First-principles data

Calculations on decomposition of adsorbed CH2NH to adsorbed CH2 and adsorbed NH on Al/Ru-terminated RuAl(110) with harmonic transition-state theory on rev-vdW-DF2 (remark: this method missed its lab check on barriers) yield a log10 of the forward rate constant in s⁻¹ (200 °C) of 1.3, a log10 of the forward rate constant in s⁻¹ (300 °C) of 3.4, a log10 of the forward rate constant in s⁻¹ (400 °C) of 5.0, a log10 of the backward rate constant in s⁻¹ (300 °C, per site at unit coverages) of -1.0 and a log10 of the reaction probability per collision from the gas (300 °C) of 0.0.

With harmonic transition-state theory on optB88-vdW//rev-vdW-DF2, we obtain for Ir(100): cyclo[C(O)CCH2CHCCCH2CH2]* → cyclo[CCCH2CH2CCCH2CH]* + O* (remark: the same calculation in rev-vdW-DF2 missed its lab check on barriers) a log10 of the forward rate constant in s⁻¹ (200 °C) of -0.7, a log10 of the forward rate constant in s⁻¹ (300 °C) of 1.7, a log10 of the forward rate constant in s⁻¹ (400 °C) of 3.5 and a log10 of the backward rate constant in s⁻¹ (300 °C, per site at unit coverages) of 2.0.

Calculations on MoOF4* dissociation to MoF4* + O* on F/Mo(110) with 10.7 F atoms/nm² (in-plane cell area 1.12 nm²) with harmonic transition-state theory on r2SCAN+rVV10//rev-vdW-DF2 (remark: the same calculation in rev-vdW-DF2 missed its lab check on clean surfaces' barriers; the layer rearranges into a higher form than its reference, and a lower one may exist; an adsorbed state may be short-lived; the layer has a lower arrangement that the search missed; the barrier may be far too high, as the top wasn't joined to the reactant; no saddle, as the path falls straight to the products; may be too fast, as any rise to the separated fragments isn't counted) yield a log10 of the forward rate constant in s⁻¹ (200 °C) of 9.9, a log10 of the forward rate constant in s⁻¹ (300 °C) of 10.4 and a log10 of the forward rate constant in s⁻¹ (400 °C) of 10.8.

Calculations on the elementary step CCHCH2CHC* + * → CCHCHCHC* + H* on Pt(111) with harmonic transition-state theory on RPBE//rev-vdW-DF2 yield a log10 of the forward rate constant in s⁻¹ (200 °C) of 1.3, a log10 of the forward rate constant in s⁻¹ (300 °C) of 3.4, a log10 of the forward rate constant in s⁻¹ (400 °C) of 4.9 and a log10 of the backward rate constant in s⁻¹ (300 °C, per site at unit coverages) of 1.0.

With harmonic transition-state theory on optB88-vdW//rev-vdW-DF2, we obtain for the reaction Co(iPr-amd)2* → Co(CH3CH(CH3)NC(CH2)NCH(CH3)CH3)(iPr-amd)* + H* on Si-terminated CoSi2(111) precovered with 16.1 Si per nm² (1.49 nm² cell, iPr-amd: N,N'-diisopropylacetamidinate) (remark: the same calculation in rev-vdW-DF2 missed its lab check on clean surfaces' barriers; may be too fast, as any rise to the separated fragments isn't counted) a log10 of the forward rate constant in s⁻¹ (200 °C) of 2.8, a log10 of the forward rate constant in s⁻¹ (300 °C) of 4.7, a log10 of the forward rate constant in s⁻¹ (400 °C) of 6.0 and a log10 of the reaction probability per collision from the gas (300 °C) of -0.2.

Calculations on Ru–C6H6 bond cleavage in adsorbed Ru(C6H6), giving Ru* + C6H6*, on Ru(10-11) with harmonic transition-state theory on rev-vdW-DF2 (remark: this method missed its lab check on barriers; an adsorbate's ring lies on the surface, and has nearly left its metal; an earlier saddle may be higher) yield a log10 of the forward rate constant in s⁻¹ (200 °C) of 10.8, a log10 of the forward rate constant in s⁻¹ (300 °C) of 11.2 and a log10 of the forward rate constant in s⁻¹ (400 °C) of 11.5.

Calculations on the reaction SiCl* → Cl* + Si* on Ni-terminated δ-Ni2Si(100) (axes b < a < c) precovered with 15.3 Si per nm² (in-plane cell area 1.05 nm²) with harmonic transition-state theory on optB88-vdW//rev-vdW-DF2 (remark: the same calculation in rev-vdW-DF2 missed its lab check on clean surfaces' barriers; the surface itself rearranges; the barrier may be too high, as the path starts above the reactants' lowest state) yield a log10 of the forward rate constant in s⁻¹ (200 °C) of 3.4, a log10 of the forward rate constant in s⁻¹ (300 °C) of 5.1 and a log10 of the forward rate constant in s⁻¹ (400 °C) of 6.3.

Calculations on the reaction (Cp)* → CHCHCHCHCH* on Cu(111) with harmonic transition-state theory on rev-vdW-DF2 (remark: this method missed its lab check on barriers) yield a log10 of the forward rate constant in s⁻¹ (200 °C) of -7.5, a log10 of the forward rate constant in s⁻¹ (300 °C) of -4.0, a log10 of the forward rate constant in s⁻¹ (400 °C) of -1.6 and a log10 of the backward rate constant in s⁻¹ (300 °C) of 9.2.

Calculations on the surface step Zr(CH3O)(CH3)* → Zr(CH3O)* + CH3* on Al-terminated ZrAl3(110) with the D0₂₃ structure with harmonic transition-state theory on RPBE//rev-vdW-DF2 (remark: the saddle has no imaginary mode on a rigid slab) yield a log10 of the forward rate constant in s⁻¹ (200 °C) of 6.1, a log10 of the forward rate constant in s⁻¹ (300 °C) of 7.3, a log10 of the forward rate constant in s⁻¹ (400 °C) of 8.2 and a log10 of the backward rate constant in s⁻¹ (300 °C, per site at unit coverages) of 6.8.

Calculations on the reaction Ti(N(CH3)2)2Cl2* + SiCl3* → Ti(N(CH3)2)2Cl* + SiCl4* on Si-terminated C49-TiSi2(021) (axes a < c < b) with harmonic transition-state theory on optB88-vdW//rev-vdW-DF2 (remark: the same calculation in rev-vdW-DF2 missed its lab check on barriers; further bonds break past the saddle) yield a log10 of the forward rate constant in s⁻¹ (200 °C, per site at unit coverages) of 1.0, a log10 of the forward rate constant in s⁻¹ (300 °C, per site at unit coverages) of 3.2, a log10 of the forward rate constant in s⁻¹ (400 °C, per site at unit coverages) of 4.7 and a log10 of the backward rate constant in s⁻¹ (300 °C, per site at unit coverages) of 10.0.

With harmonic transition-state theory on optB88-vdW//rev-vdW-DF2, we obtain for the reaction of adsorbed AlCl2 with adsorbed CuCl to form adsorbed AlCl3 and an adsorbed copper atom on Al/Cu-terminated η2-CuAl(001), with cell axes ordered b < c < a (remark: the same calculation in rev-vdW-DF2 missed its lab check on barriers; the saddle is only one stage's, and another may be higher; DFT didn't follow the whole path) a log10 of the forward rate constant in s⁻¹ (200 °C, per site at unit coverages) of 10.6, a log10 of the forward rate constant in s⁻¹ (300 °C, per site at unit coverages) of 11.0, a log10 of the forward rate constant in s⁻¹ (400 °C, per site at unit coverages) of 11.2 and a log10 of the backward rate constant in s⁻¹ (300 °C, per site at unit coverages) of 11.0.

With harmonic transition-state theory on r2SCAN+rVV10//rev-vdW-DF2, we obtain for the reaction AlH(dmap)* → Al(dmap)* + H* on Al-terminated NiAl(100) (dmap: 1-dimethylamino-2-propoxide) (remark: the same calculation in rev-vdW-DF2 missed its lab check on barriers) a log10 of the forward rate constant in s⁻¹ (200 °C) of 8.8, a log10 of the forward rate constant in s⁻¹ (300 °C) of 9.6, a log10 of the forward rate constant in s⁻¹ (400 °C) of 10.2 and a log10 of the backward rate constant in s⁻¹ (300 °C, per site at unit coverages) of 9.1.

Calculations on the reaction HfNCl* + H* → HfN* + HCl* on Hf/N-terminated HfN(100) with harmonic transition-state theory on r2SCAN+rVV10//rev-vdW-DF2 (remark: the same calculation in rev-vdW-DF2 missed its lab check on barriers; freeing the products takes more than this barrier; the path's real top is probably higher; only an estimate, as no saddle converged; a reactant or product has no intact minimum) yield a log10 of the forward rate constant in s⁻¹ (200 °C, per site at unit coverages) of -22.2, a log10 of the forward rate constant in s⁻¹ (300 °C, per site at unit coverages) of -15.8 and a log10 of the forward rate constant in s⁻¹ (400 °C, per site at unit coverages) of -11.4.

With harmonic transition-state theory on rev-vdW-DF2, we obtain for *SiBr2I2 → *SiBr2I + *I on Mo5Si3(110) (Si-terminated) (remark: this method missed its lab check on barriers; a much lower path may exist; DFT didn't follow the whole path) a log10 of the forward rate constant in s⁻¹ (200 °C) of -5.0, a log10 of the forward rate constant in s⁻¹ (300 °C) of -1.9, a log10 of the forward rate constant in s⁻¹ (400 °C) of 0.4, a log10 of the backward rate constant in s⁻¹ (300 °C, per site at unit coverages) of -6.2 and a log10 of the reaction probability per collision from the gas (300 °C) of 0.0.

With harmonic transition-state theory on optB88-vdW//rev-vdW-DF2, we obtain for the CH3* → CH2* + H* reaction on CH3-precovered (7.7 CH3/nm²) CoAl(110) with Al/Co termination (in-plane cell area 0.91 nm²) (remark: the same calculation in rev-vdW-DF2 missed its lab check on clean surfaces' barriers; the program warned about an electronic state) a log10 of the forward rate constant in s⁻¹ (200 °C) of 8.2, a log10 of the forward rate constant in s⁻¹ (300 °C) of 9.1 and a log10 of the forward rate constant in s⁻¹ (400 °C) of 9.7.

With harmonic transition-state theory on r2SCAN+rVV10//rev-vdW-DF2, we obtain for decomposition of adsorbed cyclic CH2CH2CH2CH2CH2CH2CH2CH into adsorbed cyclic CH2CH2CH2CH2CH2CH2CHCH plus adsorbed H on θ-CuAl2(101) with Al/Cu termination (remark: the same calculation in rev-vdW-DF2 missed its lab check on barriers) a log10 of the forward rate constant in s⁻¹ (200 °C) of 2.1, a log10 of the forward rate constant in s⁻¹ (300 °C) of 4.1, a log10 of the forward rate constant in s⁻¹ (400 °C) of 5.5 and a log10 of the backward rate constant in s⁻¹ (300 °C, per site at unit coverages) of 6.4.

Calculations on the step from cyclo[CH(O)CHCHCHCH]* and O* (initial state) to cyclo[CCHCH(O)CHCH]* and OH* (final state) on the Rh(100) facet with harmonic transition-state theory on rev-vdW-DF2 (remark: this method missed its lab check on barriers) yield a log10 of the forward rate constant in s⁻¹ (200 °C, per site at unit coverages) of -1.2, a log10 of the forward rate constant in s⁻¹ (300 °C, per site at unit coverages) of 1.2, a log10 of the forward rate constant in s⁻¹ (400 °C, per site at unit coverages) of 2.9 and a log10 of the backward rate constant in s⁻¹ (300 °C, per site at unit coverages) of 4.8.

Calculations on *NH2 → *NH + *H on Ni2Al3(10-11) (Al-terminated) with harmonic transition-state theory on r2SCAN+rVV10//rev-vdW-DF2 (remark: the same calculation in rev-vdW-DF2 missed its lab check on barriers) yield a log10 of the forward rate constant in s⁻¹ (200 °C) of -2.2, a log10 of the forward rate constant in s⁻¹ (300 °C) of 0.5, a log10 of the forward rate constant in s⁻¹ (400 °C) of 2.5 and a log10 of the backward rate constant in s⁻¹ (300 °C, per site at unit coverages) of -1.5.

With harmonic transition-state theory on rev-vdW-DF2, we obtain for SiCl3F(a) → SiCl3(a) + F(a) on Ti5Si3(0001)-Si/Ti (remark: this method missed its lab check on barriers; the program warned about an electronic state; the barrier may be too low, as DFT didn't follow the whole path) a log10 of the forward rate constant in s⁻¹ (200 °C) of 8.6, a log10 of the forward rate constant in s⁻¹ (300 °C) of 9.3, a log10 of the forward rate constant in s⁻¹ (400 °C) of 9.8, a log10 of the backward rate constant in s⁻¹ (300 °C, per site at unit coverages) of -5.2 and a log10 of the reaction probability per collision from the gas (300 °C) of 0.0.

With harmonic transition-state theory on optB88-vdW//rev-vdW-DF2, we obtain for the conversion of surface-bound Me-amd and CH3OH into surface-bound HMe-amd and CH3O on cobalt (0001) (HMe-amd: N,N'-dimethylacetamidine, Me-amd: N,N'-dimethylacetamidinate) (remark: the same calculation in rev-vdW-DF2 missed its lab check on barriers) a log10 of the forward rate constant in s⁻¹ (200 °C, per site at unit coverages) of 11.4, a log10 of the forward rate constant in s⁻¹ (300 °C, per site at unit coverages) of 11.4, a log10 of the forward rate constant in s⁻¹ (400 °C, per site at unit coverages) of 11.5 and a log10 of the backward rate constant in s⁻¹ (300 °C, per site at unit coverages) of 10.5.

With harmonic transition-state theory on rev-vdW-DF2, we obtain for the decomposition of SiH3Cl* to SiH3* + Cl* over silicon-terminated tetragonal MoSi2(112) with preadsorbed fluorine (16.9 atoms/nm²) (in-plane cell area 1.24 nm²) (remark: this method missed its lab check on clean surfaces' barriers; the surface itself rearranges; the layer has a lower arrangement that the search missed; may include a further rebuilding of the surface) a log10 of the forward rate constant in s⁻¹ (200 °C) of -19.5, a log10 of the forward rate constant in s⁻¹ (300 °C) of -14.1 and a log10 of the forward rate constant in s⁻¹ (400 °C) of -10.4.

With harmonic transition-state theory on rev-vdW-DF2, we obtain for the reaction SiCl* → Cl* + Si* on Si-terminated tetragonal WSi2(112) precovered with 14.5 Si per nm² (in-plane cell area 1.24 nm²) (remark: this method missed its lab check on clean surfaces' barriers; the surface itself rearranges; the layer rearranges into a lower form than its reference; the search may have missed a lower arrangement of the layer) a log10 of the forward rate constant in s⁻¹ (200 °C) of 3.0, a log10 of the forward rate constant in s⁻¹ (300 °C) of 4.6 and a log10 of the forward rate constant in s⁻¹ (400 °C) of 5.8.

Calculations on the reaction Hf(CH3O)(MeCp)* → Hf(MeCp)* + CH3O* on Si-terminated HfSi(210) (axes b < c < a) with harmonic transition-state theory on r2SCAN+rVV10//rev-vdW-DF2 (remark: the same calculation in rev-vdW-DF2 missed its lab check on barriers) yield a log10 of the forward rate constant in s⁻¹ (200 °C) of -6.9, a log10 of the forward rate constant in s⁻¹ (300 °C) of -3.4, a log10 of the forward rate constant in s⁻¹ (400 °C) of -0.9 and a log10 of the backward rate constant in s⁻¹ (300 °C, per site at unit coverages) of 5.9.

Calculations on the reaction C2H2* → 2 CH* on Si-terminated ZrSi2(021) (axes c < a < b) with harmonic transition-state theory on rev-vdW-DF2 (remark: this method missed its lab check on barriers) yield a log10 of the forward rate constant in s⁻¹ (200 °C) of 1.5, a log10 of the forward rate constant in s⁻¹ (300 °C) of 3.6, a log10 of the forward rate constant in s⁻¹ (400 °C) of 5.1, a log10 of the backward rate constant in s⁻¹ (300 °C, per site at unit coverages) of -2.6 and a log10 of the reaction probability per collision from the gas (300 °C) of 0.0.

With harmonic transition-state theory on RPBE//rev-vdW-DF2, we obtain for Rh(PF3)* dissociation to Rh* + PF3* on the Al/Rh-terminated (110) surface of RhAl with a precoverage of 4.0 Al(CH3) per nm² (in-plane cell area 1.01 nm²) a log10 of the forward rate constant in s⁻¹ (200 °C) of 1.8, a log10 of the forward rate constant in s⁻¹ (300 °C) of 3.8, a log10 of the forward rate constant in s⁻¹ (400 °C) of 5.2 and a log10 of the backward rate constant in s⁻¹ (300 °C, per site at unit coverages) of 2.3.

With harmonic transition-state theory on RPBE//rev-vdW-DF2, we obtain for the reaction Si3H8* → SiH3SiH2SiH2* + H* on Si-terminated TaSi2(10-12) precovered with 6.5 I per nm² (1.53 nm² cell) (remark: the surface itself rearranges; an adsorbed state may be short-lived; it may split as it lands; the search may have missed a lower arrangement of the layer; the barrier may be far too high, as the top wasn't joined to the reactant; no saddle, as the path falls straight to the products; further bonds break past the saddle; the reactant is unbound in this method, so this means little) a log10 of the forward rate constant in s⁻¹ (200 °C) of -20.1, a log10 of the forward rate constant in s⁻¹ (300 °C) of -14.8 and a log10 of the forward rate constant in s⁻¹ (400 °C) of -11.0.

Calculations on the reaction Ni(CH2CHCH2)(Cp)* + H* → Ni(CH2CHCH2)* + CpH* on Ni/Si-terminated NiSi(111) precovered with 2.6 H per nm² (in-plane cell area 1.16 nm²) with harmonic transition-state theory on r2SCAN+rVV10//rev-vdW-DF2 (remark: the same calculation in rev-vdW-DF2 missed its lab check on clean surfaces' barriers; the layer rearranges into a higher form than its reference, and a lower one may exist; DFT didn't follow the whole path; may be too fast, as any rise to the separated fragments isn't counted) yield a log10 of the forward rate constant in s⁻¹ (200 °C, per site at unit coverages) of 3.2, a log10 of the forward rate constant in s⁻¹ (300 °C, per site at unit coverages) of 4.9 and a log10 of the forward rate constant in s⁻¹ (400 °C, per site at unit coverages) of 6.2.

Calculations on the dissociation of Al(CH3)2Cl* into Al(CH3)Cl* and CH3* on the Al-terminated Al3Ta(110) slab precovered by CH3 at 8.6 per nm² (in-plane cell area 1.4 nm²) with harmonic transition-state theory on optB88-vdW//rev-vdW-DF2 (remark: the same calculation in rev-vdW-DF2 missed its lab check on clean surfaces' barriers; the layer has a lower arrangement that the search missed; the layer rearranges into a higher form than its reference, and a lower one may exist; may be too fast, as any rise to the separated fragments isn't counted) yield a log10 of the forward rate constant in s⁻¹ (200 °C) of -25.4, a log10 of the forward rate constant in s⁻¹ (300 °C) of -19.4, a log10 of the forward rate constant in s⁻¹ (400 °C) of -15.1 and a log10 of the reaction probability per collision from the gas (300 °C, if the layer doesn't block it) of -30.9.